Calculated properties

- Y₃Sc₃C₂ (#5): r2SCAN a 6.060 Å, lattice parameter b 10.57 Å, c 6.057 Å, D_calc 3.916 g cm⁻³, mean nearest-neighbour distance 2.354 Å, interaxial angle β in the conventional cell 111.5 °
- Ca2TaN3 (C2/m): PBEsol calculated bandgap 0.79 eV
- C₆H₆Br₂As₂O (#2): SOGGA11 calculated lowest direct band-gap energy E_dir 0.349 eV
- CaPd₄O₈ (#166), on the lattice of CaNi4O8: MS0 density of states N(E) averaged over approximately EF ± 0.4 eV 0.823 states/eV per atom
- β-iron monoboride (#62): r2SCAN total magnetic moment per atom 1.02 Bohr magnetons per atom; vs expt.: saturation moment per atom = 0.56 μB (FeB type, bulk magnetic measurements)
- Hg2Cu2S3Te (Cm): PBEsol 589 nm reflectivity 15.69 %, RI at 589 nm 2.113, imaginary part of the refractive index at 589 nm 0.579, RI at 193 nm 1.963, imaginary part of the refractive index at 193 nm 1.658
- In₅GaSb₆ (#156), at 8 GPa: r2SCAN mean atomic volume 30.0 Å^3/atom
- Rb3ErV2O8 (P-3m1), on the lattice of K3ErV2O8: mBEEF largest on-site spin moment 2.776 μB
- NbSBr₂ (#5): MACE-MPA-0+D3(BJ) (machine-learned potential) formation energy per atom -1.02 eV per atom
- MoRh₈ (#139): PBEsol+DMFT largest persistent d-electron local moment in the paramagnet 0.112 μB, largest instantaneous d-shell moment m_inst 1.781 μB, quasiparticle mass enhancement factor m*/mb 1.198
- Mn₃FePb₂F₁₂ (#5): PBEsol total magnetic moment per atom 1.06 Bohr magnetons per atom
- BeMg₂Zn₂SeTe₄ (#8): r2SCAN formation energy per atom -0.76 eV per atom
- SrCaPd2Ga4Si2 (C2): HSE06 mean atomic volume 18.9 Å^3/atom
- orthorhombic barium metasilicate: PET-OMAD-S (machine-learned potential) mean atomic volume 15.9 Å^3/atom
- Ta₄P₅ (#87): SevenNet-l3i5 (machine-learned potential) softest optical mode frequency at q = 0 (negative if unstable) 44.54 1/cm
- Cs₂TlRhF₆ (#225): PET-MAD-S 1.6 (machine-learned potential) mean atomic volume 19.6 Å^3/atom
- CoAuSn₆ (#148): r2SCAN mean atomic volume 24.0 Å^3/atom
- BaLaPSe (#160), on the lattice of SrLaPSe: r2SCAN hole effective mass mh* harmonically averaged over directions 0.669 m0
- Ti₄RuCo₄Ni (#123), -0.75% biaxial strain in the (001) plane: r2SCAN mean atomic volume 12.5 Å^3/atom
- Pt₂Au₃ (#166): EAM (force field) mean atomic volume 17.4 Å^3/atom
- TaWMo₂Co₁₂ (#187), -2% biaxial strain in the (0001) plane: MACE-MPA-0 (machine-learned potential) energy relative to the unstrained structure 15.10 meV per atom, mean in-plane stress (negative in compression) -10.78 GPa
- CsLiOsO₄ (#82): BLYP (remark: without LO-TO splitting) highest phonon wavenumber at q = 0 (without LO–TO splitting) 843 1/cm
- BaCaCdAs₂ (#36): PBEsol mean atomic volume 27.5 Å^3/atom
- C₁₀Br₈N₂ (#14): r²SCAN+D3(BJ) calculated lowest direct band-gap energy E_dir 2.606 eV